TiMo2S3Se3 (No. 8), 2D slab, layer number N = 1 by HSE06+D3 => cleaving energy 0.35 J/m²